Simulation summary

Formula & Space group & Case & Method & Result \\
\hline
Co$_2$Ni & Immm & - & PBEsol+DMFT at 600 K with a fixed double counting & spectral weight on magnetic ions normalised to the total at the poorer edge of the DMFT energy gap, assigned 0 if there is no gap or a broad band sets it 0.00 % \\
Ti$_4$MnInGaAl & Pmmm & double counting: fixed, bands: pbesol, kelvin: 600 & PBEsol+DMFT at 600 K with a fixed double counting & spectral weight on magnetic ions normalised to the total at the poorer edge of the DMFT energy gap, assigned 0 if there is no gap or a broad band sets it 0.00 % \\
spinel Cu2GeO4 & I41/amd & double counting: following, bands: pbesol, kelvin: 600 & PBEsol+DMFT at 600 K & spectral weight on magnetic ions normalised to the total at the poorer edge of the DMFT energy gap, assigned 0 if there is no gap or a broad band sets it 48 % \\
Nb$_4$SiC$_2$ & Cmcm & - & r2SCAN+DMFT at 600 K with a fixed double counting & spectral weight on magnetic ions normalised to the total at the poorer edge of the DMFT energy gap, assigned 0 if there is no gap or a broad band sets it 0.00 % \\
orthorhombic perovskite SrTcO$_3$ & Pnma & u: 4.2, double counting: following, bands: r2scan, kelvin: 600 & r2SCAN+DMFT at 600 K with U = 4.2 eV & spectral weight on magnetic ions normalised to the total at the poorer edge of the DMFT energy gap, assigned 0 if there is no gap or a broad band sets it 71 % \\
Fe$_2$Co$_3$Sn & C2/m & - & PBEsol+DMFT at 600 K with a fixed double counting & spectral weight on magnetic ions normalised to the total at the poorer edge of the DMFT energy gap, assigned 0 if there is no gap or a broad band sets it 0.00 %; average long-lived magnetic moment of the Fe atoms from DMFT 2.13 μB \\
VSi6C6HS2 & P3m1 & - & PBEsol+DMFT at 600 K with a fixed double counting & spectral weight on magnetic ions normalised to the total at the poorer edge of the DMFT energy gap, assigned 0 if there is no gap or a broad band sets it 0.00 % \\
Ac$_4$Fe$_4$NiGe$_7$ & Cm & double counting: fixed, bands: r2scan, kelvin: 600 & r2SCAN+DMFT at 600 K with a fixed double counting & spectral weight on magnetic ions normalised to the total at the poorer edge of the DMFT energy gap, assigned 0 if there is no gap or a broad band sets it 0.00 % \\
Ba$_2$FeN & I4/mcm & double counting: fixed, bands: r2scan, kelvin: 600 & r2SCAN+DMFT at 600 K with a fixed double counting & spectral weight on magnetic ions normalised to the total at the poorer edge of the DMFT energy gap, assigned 0 if there is no gap or a broad band sets it 0.00 % \\
Co$_4$PdS$_5$ & I-4 & double counting: fixed, bands: pbesol, kelvin: 600 & PBEsol+DMFT at 600 K with a fixed double counting & spectral weight on magnetic ions normalised to the total at the poorer edge of the DMFT energy gap, assigned 0 if there is no gap or a broad band sets it 0.00 % \\
MnRu$_3$Si$_6$ & P-4c2 & double counting: fixed, bands: r2scan, kelvin: 600 & r2SCAN+DMFT at 600 K with a fixed double counting & spectral weight on magnetic ions normalised to the total at the poorer edge of the DMFT energy gap, assigned 0 if there is no gap or a broad band sets it 0.00 % \\
Co$_6$BeSi$_{12}$ & C2/m & double counting: fixed, bands: r2scan, kelvin: 600 & r2SCAN+DMFT at 600 K with a fixed double counting & spectral weight on magnetic ions normalised to the total at the poorer edge of the DMFT energy gap, assigned 0 if there is no gap or a broad band sets it 0.00 % \\